DFT results

Compound & Space group & Theory & Shear modulus G [GPa] & Young's modulus of elasticity [GPa] \\
\hline
ThCo2B2 & I4/mmm & r2SCAN & 112 & 278 \\
orthorhombic strontium lanthanum manganese oxide (Sr$_{3}$LaMn$_{2}$O$_{8}$) & Amm2, No. 38 & r2SCAN & 78 & 198 \\